Formula & Symmetry & Functional & Result \\
\hline
intermetallic Mg$_{4}$Zn$_{3}$ & P6/mmm, hexagonal & r2SCAN & V$_{zz}$(Zn) 4.36 ×10²¹ V/m²; η of the EFG at Zn 0.23; Zn quadrupolar coupling magnitude 12.9 MHz; maximum zinc nuclear quadrupole resonance (NQR) frequency 3.82 MHz \\
silver cobalt fluoride (AgCoF$_{4}$) & C2/m, monoclinic & r2SCAN+U & largest spin magnetic moment in an atom-centered sphere 3.04 μ_B \\
BiB2O4F & P32 & r2SCAN shifted to the HSE06 gap & static refractive index n(0) 1.88; electronic dielectric constant 3.54; n(589 nm) 1.91; Δn(λ → ∞) 0.034; birefringence (λ = 589 nm) 0.036; Abbe coefficient 42 \\
Ag2Au7Al2 & Imm2 & r2SCAN & intraband plasma frequency 6.20 eV; rms Fermi velocity ⟨v_F²⟩^(1/2) 9.61 ×10⁵ m/s; product of resistivity and mean free path 12.9 ×10⁻¹⁶ Ω m²; min. plasma freq. 5.62 eV; ħω_p (max) 6.60 eV; ρλ along the most favorable axis 11.8 ×10⁻¹⁶ Ω m² \\
thallium aluminum iodide (TlAlI$_{4}$) & P2$_{1}$/c, monoclinic & r2SCAN+rVV10 shifted to the HSE06 gap & lowest photon energy with direct absorption coefficient α$_{dir}$ ≥ 1 μm⁻¹ 4.43 eV; calculated E$_{onset}$ − E$_{g}$ 0.16 eV; lowest photon energy with direct absorption coefficient α$_{dir}$ ≥ 10 μm⁻¹ 4.60 eV; α$_{dir}$(589 nm) 0.00 per μm; ideal solar conversion efficiency of a 0.5 micron thick PV cell without phonon-assisted absorption 0.0 % \\
intermetallic Ti$_{3}$Mn$_{2}$Al & P4/mmm, tetragonal & r2SCAN & 450 nm reflectance 60 %; 550 nm reflectance 61 %; 633 nm reflectance 58 %; 650 nm reflectance 58 % \\
potassium yttrium tin sulfide (K$_{3}$Y$_{3}$SnS$_{8}$) & R$\bar{3}$m, rhombohedral & r2SCAN+rVV10 & 3p orbital population per S atom (occupied states) 4.9; occupied S 3p band centre relative to the VBM -1.45 eV \\
GaO$_{5}$SbSr & C2/c, monoclinic & r2SCAN & Ga quadrupolar coupling magnitude 9.83 MHz; maximum gallium nuclear quadrupole resonance (NQR) frequency 5.37 MHz; V$_{zz}$(Sb) 2.29 ×10²¹ V/m²; η of the EFG at Sb 0.26; Sb quadrupolar coupling magnitude 30.0 MHz; maximum antimony nuclear quadrupole resonance (NQR) frequency 8.89 MHz \\